Calculated properties

zincblende BAs, Ta interstitial, in the lowest-energy configuration along its migration path by hybrid DFT (HSE06) (remark: a rival form or path lies close; not checked against measurements) → algebraically smallest eigenvalue of P_ij, the elastic dipole tensor, in the 0 charge state (positive if the crystal expands) 13.2 eV, intermediate principal elastic dipole component, charge 0 (sign convention: positive = expansive) 13.2 eV, elastic dipole tensor, max. principal value (q = 0, > 0 for expansion) 36.3 eV
low quartz (SiO2), Hf-on-Si substitution next to a H interstitial, lowest formation energy configuration for each q by DFT (r2SCAN) (remark: not checked against measurements) → lowest principal value of the defect elastic dipole, q = -1, Fermi energy at the valence-band maximum (expansion positive) 3.0 eV, intermediate principal double-force moment of the defect (elastic dipole, positive = expansive), charge -1, Fermi level at the top of the valence band 7.4 eV, largest principal value of the elastic dipole tensor in charge state -1 with the Fermi level at the VBM (positive for lattice expansion) 10.6 eV
cubic diamond (C), O on a lattice site next to Sn on a lattice site, lowest formation energy configuration for each q by DFT (r2SCAN) → lowest principal value of the defect elastic dipole, q = -1, Fermi energy at the valence-band maximum (expansion positive) 21.8 eV, intermediate principal double-force moment of the defect (elastic dipole, positive = expansive), charge -1, Fermi level at the top of the valence band 61.5 eV, largest principal value of the elastic dipole tensor in charge state -1 with the Fermi level at the VBM (positive for lattice expansion) 83.6 eV
rhombohedral LaAlO3 (space group R-3c), Mg on Al's site next to N on O's site, in its lowest form at each charge by DD-r²SCAN (remark: rough, as the host's stress is far from linear; not checked against measurements) → lowest principal value of the defect elastic dipole, q = +2, Fermi energy at the valence-band maximum (expansion positive) 13.0 eV, intermediate principal double-force moment of the defect (elastic dipole, positive = expansive), charge +2, Fermi level at the top of the valence band 18.5 eV, largest principal value of the elastic dipole tensor in charge state +2 with the Fermi level at the VBM (positive for lattice expansion) 37.4 eV
β-Ga2O3, Zn-on-Ga substitution next to the O vacancy, lowest formation energy configuration for each q by DFT (r2SCAN) (remark: not checked against measurements) → lowest principal value of the defect elastic dipole, q = +1, Fermi energy at the valence-band maximum (expansion positive) 1.4 eV, intermediate principal double-force moment of the defect (elastic dipole, positive = expansive), charge +1, Fermi level at the top of the valence band 5.9 eV, largest principal value of the elastic dipole tensor in charge state +1 with the Fermi level at the VBM (positive for lattice expansion) 7.4 eV
diamond cubic Si (space group Fd-3m), Al on a lattice site next to Pt on a lattice site, lowest formation energy configuration for each q by hybrid DFT (HSE06) → algebraically smallest eigenvalue of P_ij, the elastic dipole tensor, in the 0 charge state (positive if the crystal expands) -2.1 eV, intermediate principal elastic dipole component, charge 0 (sign convention: positive = expansive) -0.1 eV, elastic dipole tensor, max. principal value (q = 0, > 0 for expansion) 8.3 eV
4H-SiC, B-on-Si substitution next to a Mg-on-Si substitution, lowest formation energy configuration for each q by hybrid DFT (HSE06) (remark: the spin is unsure; not checked against measurements) → lowest principal value of the defect elastic dipole, q = -1, Fermi energy at the valence-band maximum (expansion positive) -3.0 eV, intermediate principal double-force moment of the defect (elastic dipole, positive = expansive), charge -1, Fermi level at the top of the valence band 0.3 eV, largest principal value of the elastic dipole tensor in charge state -1 with the Fermi level at the VBM (positive for lattice expansion) 6.6 eV
zincblende ZnS (space group F-43m), S antisite on the Zn site, lowest formation energy configuration for each q by DFT (r2SCAN) (remark: not checked against measurements) → lowest principal value of the defect elastic dipole, q = -1, Fermi energy at the valence-band maximum (expansion positive) 3.1 eV, intermediate principal double-force moment of the defect (elastic dipole, positive = expansive), charge -1, Fermi level at the top of the valence band 4.4 eV, largest principal value of the elastic dipole tensor in charge state -1 with the Fermi level at the VBM (positive for lattice expansion) 8.4 eV
α-Al2O3 (space group R-3c), Y on Al's site next to interstitial O, in its lowest form at each charge by hybrid DFT (HSE06) (remark: the supercell may bias an open shell's anisotropy; not checked against measurements) → lowest principal value of the defect elastic dipole, q = +2, Fermi energy at the valence-band maximum (expansion positive) 31.0 eV, intermediate principal double-force moment of the defect (elastic dipole, positive = expansive), charge +2, Fermi level at the top of the valence band 37.5 eV, largest principal value of the elastic dipole tensor in charge state +2 with the Fermi level at the VBM (positive for lattice expansion) 49.3 eV
monoclinic ZrO2 (space group P21/c), Mg-on-Zr substitution next to a Si-on-Zr substitution, lowest formation energy configuration for each q by DFT (r2SCAN) (remark: not checked against measurements) → lowest principal value of the defect elastic dipole, q = -2, Fermi energy at the valence-band maximum (expansion positive) -9.7 eV, intermediate principal double-force moment of the defect (elastic dipole, positive = expansive), charge -2, Fermi level at the top of the valence band 3.8 eV, largest principal value of the elastic dipole tensor in charge state -2 with the Fermi level at the VBM (positive for lattice expansion) 8.8 eV
cubic Y2O3, La interstitial, in the lowest-energy configuration along its migration path by DFT (r2SCAN) (remark: not checked against measurements) → lowest principal value of the defect elastic dipole, q = +3, Fermi energy at the valence-band maximum (expansion positive) 16.3 eV, intermediate principal double-force moment of the defect (elastic dipole, positive = expansive), charge +3, Fermi level at the top of the valence band 16.9 eV, largest principal value of the elastic dipole tensor in charge state +3 with the Fermi level at the VBM (positive for lattice expansion) 16.9 eV
w-AlN, Ca-on-Al substitution next to the N vacancy, lowest formation energy configuration for each q by hybrid DFT (HSE06) (remark: not checked against measurements) → lowest principal value of the defect elastic dipole, q = +2, Fermi energy at the valence-band maximum (expansion positive) 13.3 eV, intermediate principal double-force moment of the defect (elastic dipole, positive = expansive), charge +2, Fermi level at the top of the valence band 13.8 eV, largest principal value of the elastic dipole tensor in charge state +2 with the Fermi level at the VBM (positive for lattice expansion) 23.8 eV
rocksalt MgO, F-on-O substitution next to a Sc-on-Mg substitution, lowest formation energy configuration for each q by hybrid DFT (HSE06) (remark: the pair may not be bound; not checked against measurements) → lowest principal value of the defect elastic dipole, q = +2, Fermi energy at the valence-band maximum (expansion positive) 8.7 eV, intermediate principal double-force moment of the defect (elastic dipole, positive = expansive), charge +2, Fermi level at the top of the valence band 8.8 eV, largest principal value of the elastic dipole tensor in charge state +2 with the Fermi level at the VBM (positive for lattice expansion) 8.8 eV
zinc-blende InP (space group F-43m), Mn on In's site, in its lowest form at each charge by DFT (r2SCAN) → algebraically smallest eigenvalue of P_ij, the elastic dipole tensor, in the 0 charge state (positive if the crystal expands) -7.0 eV, intermediate principal elastic dipole component, charge 0 (sign convention: positive = expansive) -3.0 eV, elastic dipole tensor, max. principal value (q = 0, > 0 for expansion) -3.0 eV
wurtzite GaN (space group P63mc), B-on-Ga substitution next to the Ga vacancy, lowest formation energy configuration for each q by DD-r²SCAN (remark: the spin is unsure; not checked against measurements) → algebraically smallest eigenvalue of P_ij, the elastic dipole tensor, in the 0 charge state (positive if the crystal expands) -14.4 eV, intermediate principal elastic dipole component, charge 0 (sign convention: positive = expansive) -13.9 eV, elastic dipole tensor, max. principal value (q = 0, > 0 for expansion) -7.9 eV
wurtzite ZnO (space group P63mc), Al-on-Zn substitution next to a Cu-on-Zn substitution, lowest formation energy configuration for each q by hybrid DFT (HSE06) (remark: not checked against measurements) → lowest principal value of the defect elastic dipole, q = +1, Fermi energy at the valence-band maximum (expansion positive) -4.2 eV, intermediate principal double-force moment of the defect (elastic dipole, positive = expansive), charge +1, Fermi level at the top of the valence band -2.0 eV, largest principal value of the elastic dipole tensor in charge state +1 with the Fermi level at the VBM (positive for lattice expansion) -0.4 eV
C-type Sc2O3, N-on-O substitution next to the O vacancy, lowest formation energy configuration for each q by DFT (r2SCAN) (remark: not checked against measurements) → lowest principal value of the defect elastic dipole, q = +1, Fermi energy at the valence-band maximum (expansion positive) 0.0 eV, intermediate principal double-force moment of the defect (elastic dipole, positive = expansive), charge +1, Fermi level at the top of the valence band 6.0 eV, largest principal value of the elastic dipole tensor in charge state +1 with the Fermi level at the VBM (positive for lattice expansion) 6.9 eV
HfZrO4 (space group Pc), Ta on Hf's site next to a vacancy of Hf, an ordered alloy, in its lowest form at each charge by DD-r²SCAN (remark: not checked against measurements) → lowest principal value of the defect elastic dipole, q = -1, Fermi energy at the valence-band maximum (expansion positive) -7.5 eV, intermediate principal double-force moment of the defect (elastic dipole, positive = expansive), charge -1, Fermi level at the top of the valence band 0.0 eV, largest principal value of the elastic dipole tensor in charge state -1 with the Fermi level at the VBM (positive for lattice expansion) 7.0 eV
monoclinic HfO2, Ba-on-Hf substitution next to a Nb-on-Hf substitution, lowest formation energy configuration for each q by hybrid DFT (HSE06) (remark: the pair may not be bound; the supercell may bias an open shell's anisotropy; not checked against measurements) → lowest principal value of the defect elastic dipole, q = -3, Fermi energy at the valence-band maximum (expansion positive) 18.6 eV, intermediate principal double-force moment of the defect (elastic dipole, positive = expansive), charge -3, Fermi level at the top of the valence band 28.2 eV, largest principal value of the elastic dipole tensor in charge state -3 with the Fermi level at the VBM (positive for lattice expansion) 41.2 eV
hafnon (HfSiO4), Mo interstitial, in the lowest-energy configuration along its migration path by DFT (PBEsol) (remark: the supercell may bias an open shell's anisotropy; not checked against measurements) → lowest principal value of the defect elastic dipole, q = +2, Fermi energy at the valence-band maximum (expansion positive) 11.7 eV, intermediate principal double-force moment of the defect (elastic dipole, positive = expansive), charge +2, Fermi level at the top of the valence band 11.7 eV, largest principal value of the elastic dipole tensor in charge state +2 with the Fermi level at the VBM (positive for lattice expansion) 24.3 eV
hexagonal La2O3 (space group P-3m1), Hf-on-La substitution next to a Sr-on-La substitution, lowest formation energy configuration for each q by DFT (r2SCAN) (remark: not checked against measurements) → algebraically smallest eigenvalue of P_ij, the elastic dipole tensor, in the 0 charge state (positive if the crystal expands) -5.9 eV, intermediate principal elastic dipole component, charge 0 (sign convention: positive = expansive) -4.7 eV, elastic dipole tensor, max. principal value (q = 0, > 0 for expansion) 1.9 eV
α-quartz GeO2 (space group P3121), N-on-O substitution next to a N-on-O substitution, lowest formation energy configuration for each q by DFT (r2SCAN) (remark: the pair may not be bound; not checked against measurements) → lowest principal value of the defect elastic dipole, q = -2, Fermi energy at the valence-band maximum (expansion positive) -1.9 eV, intermediate principal double-force moment of the defect (elastic dipole, positive = expansive), charge -2, Fermi level at the top of the valence band 1.6 eV, largest principal value of the elastic dipole tensor in charge state -2 with the Fermi level at the VBM (positive for lattice expansion) 2.0 eV
zincblende GaAs, Se-on-As substitution next to the Ga vacancy, lowest formation energy configuration for each q by DD-r²SCAN → lowest principal value of the defect elastic dipole, q = -2, Fermi energy at the valence-band maximum (expansion positive) -5.8 eV, intermediate principal double-force moment of the defect (elastic dipole, positive = expansive), charge -2, Fermi level at the top of the valence band -5.8 eV, largest principal value of the elastic dipole tensor in charge state -2 with the Fermi level at the VBM (positive for lattice expansion) -5.2 eV
zircon-type ZrSiO4, Mo interstitial, in the lowest-energy configuration along its migration path by DFT (r2SCAN) (remark: the supercell may bias an open shell's anisotropy; not checked against measurements) → lowest principal value of the defect elastic dipole, q = +2, Fermi energy at the valence-band maximum (expansion positive) 12.1 eV, intermediate principal double-force moment of the defect (elastic dipole, positive = expansive), charge +2, Fermi level at the top of the valence band 13.7 eV, largest principal value of the elastic dipole tensor in charge state +2 with the Fermi level at the VBM (positive for lattice expansion) 26.1 eV